DFT results

rhombohedral ordered In$_{0.5}$Ga$_{0.5}$S (R3m, rhombohedral) | DFT-LDA | calculated direct gap E$_g$,dir 0.791 eV